Computed values

With PBEsol, we obtain for tetragonal ScZrAuZn in P4mm (remark: without LO-TO splitting) a highest-frequency Γ mode without LO–TO splitting of 225 1/cm.
With BEEF-vdW, we obtain for monoclinic HSbS2 in C2/m ((010)-plane biaxial strain: +2.4%) (remark: without LO-TO splitting) a highest-frequency Γ mode without LO–TO splitting of 2592 1/cm.